Calculated properties

According to r2SCAN+rVV10, Li2MnN2H2 [#72] has a crystallographic density D_x of 2.77 g/cm3, a formation energy with respect to competing phases of 43 meV per atom and a crystal binding energy relative to isolated atoms of 3.57 eV atom⁻¹. At the r2SCAN+rVV10 level, Cs2LiAg3Cl6 [C2] shows a mean atomic volume of 28.1 Å^3/atom. According to HSE, NaAlTe2 [#140] has a magnetic moment per atom of 0.00 Bohr magnetons per atom. According to r²SCAN, Sc2Ti2B5C [#166] has a crystallographic density D_x of 4.03 g/cm3, a crystal binding energy relative to isolated atoms of 6.53 eV atom⁻¹ and a DOS(E_F) of 0.256 per eV per atom. At the r²SCAN level, vanadyl arsenate (VO(AsO4)) [#9] shows a magnetic moment per atom of 0.00 Bohr magnetons per atom. At the r²SCAN level, BeCN2 [#36] shows a crystallographic density D_x of 2.70 g/cm3 and a crystal binding energy relative to isolated atoms of 5.84 eV atom⁻¹. At the GGA-PBE level, KAgSe [#129] shows a magnetic moment per atom of 0.00 Bohr magnetons per atom. At the r2SCAN+U linear response level, Ca3Co3Fe2O12 [#230] (transition: Curie) (remark: probably too high) shows a width of the magnon spectrum calculated by linear response of 215 meV. According to r²SCAN, Ho2PtCu3Si4 [P-4m2] has a formation energy of -0.76 eV atom⁻¹. At the GGA-PBE level, Hf5GaSb2 [I4/mcm] shows a formation energy of -0.52 eV atom⁻¹. According to r2SCAN+rVV10, K2CuVS4 [#70] has a negative of the reaction energy for O2 uptake of 4.66 eV per molecule and a first-step O2 uptake by mass of 12.9 %. According to r²SCAN, RbAuO [#139] has a crystallographic density D_x of 6.86 g/cm3, a formation energy with respect to competing phases of -83 meV per atom and a crystal binding energy relative to isolated atoms of 3.27 eV atom⁻¹. According to r2SCAN+rVV10, Si16Sb8As30Te9 [P-3] has a formation energy of -0.07 eV atom⁻¹. At the r²SCAN level, Cs3AlF6 [R-3] shows a formation energy of -3.41 eV atom⁻¹. At the HSEsol level, Mg2GeSiAs4 [#82] shows a calculated direct band gap of 1.79 eV, a crystallographic density D_x of 3.96 g/cm3 and a formation energy with respect to competing phases of 6 meV per atom. At the derived from G0W0 with the Bethe-Salpeter equation (from r2SCAN) level, LiLa2TaO6 [#12] shows a calculated optical bandgap mismatch relative to a target of 5.2 eV of 0.34 eV.